YAgO3 (Pbcm) by DFT (r2SCAN) -> energy separation between the two highest valence bands 0.00 eV
Sr2NiIrO6 (Fm-3m) by r2SCAN+U -> average nickel spin moment with its induced spin polarisation included 2 μB, average iridium spin moment with its induced spin polarisation included 3 μB